AB-type thermal ALD of Mo on Mo(110) (A = MoH2Cp2, B = H2) (doses: 10 Pa for 2 s then 100 Pa for 10 s, with 5 s purges) was studied in a mean-field microkinetic model on RPBE//rev-vdW-DF2 (worse than guessing on published processes) (remark: this model missed its lab check; the model has no sink for the precursor's carbon, so any that stays limits growth; no growth of Mo, with solid C favoured; that may be false, as this functional puts deposition too far uphill), where its net growth per cycle of molybdenum at a deposition temperature of 100 °C equals 0.00 atoms/nm², its net growth per cycle of molybdenum at a deposition temperature of 200 °C equals 0.00 atoms/nm², its net growth per cycle of molybdenum at a deposition temperature of 300 °C equals 0.037 atoms/nm² and its net growth per cycle of molybdenum at a deposition temperature of 400 °C equals 0.13 atoms/nm².

NbOI2-structured monolayer NbOBr2 (ε_biaxial = +4%, optimised from a polar initial guess) was studied in r2SCAN+rVV10 (remark: not checked against measurements), where its valence band maximum relative to the vacuum above (at X) equals -5.839 eV and its Y-valley conduction band edge E_c relative to the vacuum level on the upper side equals -4.532 eV.